Simulation summary

Crystal & Case & Theory & Remark & Result \\
\hline
beta-Si$_3$N$_4$ & selenium replacing nitrogen (SeN), most favourable atomic arrangement for each defect charge & HSE & a doubtful state; its two charges lie on unlike sites or axes; a charge isn't stable at this strain; not checked against measurements & transition level above the valence band top at -2% biaxial strain in the (001) plane (+1/-1) 4.015 eV \\
GaN & calcium replacing gallium (CaGa), most favourable atomic arrangement for each defect charge & HSE & a charge isn't stable at this strain; not checked against measurements & transition level above the valence band top at -2% biaxial strain in the (001) plane (+1/0) -0.029 eV; transition level above the valence band top at +2% biaxial strain in the (001) plane (+1/0) -0.009 eV; transition level above the valence band top at -1% strain under uniaxial stress along [100] in the most favourable orientation (+1/0) -0.002 eV \\
monoclinic Ga$_2$O$_3$ & tellurium replacing oxygen (TeO), most favourable atomic arrangement for each defect charge & HSE & it may have changed its form; not checked against measurements & transition level above the valence band top at -2% biaxial strain in the (001) plane (+2/0) 2.321 eV \\